Calculated properties

Formula, Symmetry, System, Method, Remark, Result
Fe₂PtPd₃Ni₂, "Pmm2, no. 25", biaxially strained by +0.8% in the (001) plane, EAM (force field), -, "energy relative to the unstrained cell 0.697 meV/atom; mean in-plane stress, positive in tension 1.050 GPa"
Hf₃ZrO₈, "P1, no. 1", biaxially strained by -1.5% in the (001) plane, MACE-MPA-0 (machine-learned potential), -, "energy relative to the unstrained cell 6.997 meV/atom; mean in-plane stress, positive in tension -6.616 GPa"
Cu₂InAlO₄, "R-3m, no. 166", uniaxial strain ∥ [0001]: +3%, MACE-MPA-0 (machine-learned potential), -, "energy relative to the unstrained cell 10.49 meV/atom; uniaxial stress, positive in tension 9.086 GPa"
WMo₃N₄, "P6₃mc, no. 186", biaxially strained by -2% in the (0001) plane, DFT (r2SCAN), doubtful, energy relative to the unstrained cell 16.09 meV/atom
MgZnO₂, "P-4m2, no. 115", "+4.5% shear, axes [100] and [001]", PET-OMAD-S (machine-learned potential), -, energy relative to the unstrained cell 4.869 meV/atom; shear stress 2.908 GPa
Sn₃S₄Se₂, "P3m1, no. 156", "(0001) plane strained biaxially by +3.6%, remaining dimensions unchanged", MACE-MPA-0+D3(BJ) (machine-learned potential), -, "energy relative to the unstrained cell 26.45 meV/atom; mean in-plane stress, positive in tension 4.551 GPa"
Cu₂O, "Pn-3m, no. 224", uniaxial strain ∥ [111]: +1.5%, PET-OMat-S (machine-learned potential), -, "energy relative to the unstrained cell -0.142 meV/atom; uniaxial stress, positive in tension -0.984 GPa"
WZ GaAs, -, "+3.6% uniaxial deformation along [0001], cell otherwise fixed", AM05, -, "energy relative to the unstrained cell 12.95 meV/atom; uniaxial stress, positive in tension 4.628 GPa"